DFT results

When F substituting for O in Sr2CuO2Cl (R-3m) (1 in 8) is calculated with DFT-PBEsol, the substitutional energy is 0.80 eV. When Au substituting for Nb (site 2 of 2) in monoclinic NbTe2 (C2/m) (1 in 9) is calculated with PET-OMat-S (machine-learned potential), the substitutional energy is 1.84 eV. We ran DFT-HSE06 on Ge at the P position in LaCrP2O8 (P-3) (1 in 6) and found that its substitutional energy is 5.42 eV. When In at the Pd position in Pd2B (palladium boride) (Pnnm) (1 in 16) is calculated with DFT (LDA) (remark: doubtful: it includes the strain energy of another functional's geometry), the substitutional energy is 1.50 eV.